According to r2SCAN, Ba2Ag2Te3 (C2/m) has a net spin moment of 0.00 Bohr magnetons per atom.
According to r2SCAN, BaGe7P10 (P1) has a clamped-ion permittivity ε∞ computed with the r2SCAN functional of 11.55.